First-principles data

NiRuMo₂ [Pmm2, #25] | PBEsol | cell volume per atom: 14 Å³ per atom